{"formula": "gaseous GaCl3(PH3)", "case": "name: trichloro(phosphine)gallium", "xc": "G0W0@ωB97X-D3(BJ)//ωB97X-D3(BJ)", "remark": "not checked against measurements", "negative of the energy of occupied level 8 relative to vacuum, counted from the highest, degenerate levels grouped [eV]": 24.2, "negative of the energy of occupied level 9 relative to vacuum, counted from the highest, degenerate levels grouped [eV]": 24.9, "negative of the energy of occupied level 10 relative to vacuum, counted from the highest, degenerate levels grouped [eV]": 27.3, "negative of the energy of occupied level 11 relative to vacuum, counted from the highest, degenerate levels grouped [eV]": 27.4}
{"formula": "gaseous MgCl(OtBu)", "case": "name: (tert-butoxo)chloromagnesium", "xc": "G0W0@ωB97X-D3(BJ)//ωB97X-D3(BJ)", "remark": "not checked against measurements", "negative of the energy of occupied level 8 relative to vacuum, counted from the highest, degenerate levels grouped [eV]": 15.3, "negative of the energy of occupied level 9 relative to vacuum, counted from the highest, degenerate levels grouped [eV]": 15.8, "negative of the energy of occupied level 10 relative to vacuum, counted from the highest, degenerate levels grouped [eV]": 18.3, "negative of the energy of occupied level 11 relative to vacuum, counted from the highest, degenerate levels grouped [eV]": 22.3, "negative of the energy of occupied level 12 relative to vacuum, counted from the highest, degenerate levels grouped [eV]": 24.1, "negative of the energy of occupied level 13 relative to vacuum, counted from the highest, degenerate levels grouped [eV]": 24.5}